Computed values

- AgCu₃ (P4/nmm): r2SCAN meta-GGA r²SCAN fraction of the positive part of CTE(300 K) compensated by modes with γi < 0 0.00 %, mean linear thermal expansion coefficient at 300 K within the full quasi-harmonic approximation (r2SCAN) 19.5 ppm/°C
- rosiaite-type CaSb₂O₆, temperature: 300, mass of: Ca, mass: 137.0: Boltzmann equation in the hybrid HSE06, with Ca's mass set to 137 direction-averaged lattice thermal conductivity κ_lat at 300 K from the HSE06 phonon BTE with one element's atomic mass altered 10.14 W/mK, lattice thermal conductivity along the most conductive direction at 300 K from the Boltzmann transport equation (HSE06, atomic mass of one element changed) 12.47 W/mK, lowest directional κL at 300 K from the HSE06 phonon Boltzmann transport equation with one element's mass modified 5.48 W/mK, κL,max/κL,min at 300 K (HSE06 phonon BTE, mass of one element altered) 2.28, mean lattice thermal conductivity κl at 300 K from HSE06 Boltzmann transport, with all elements monoisotopic and one assigned a different mass 10.38 W/mK, mean relative phonon linewidth at 300 K (BTE, HSE06, one element's mass changed) 0.82 %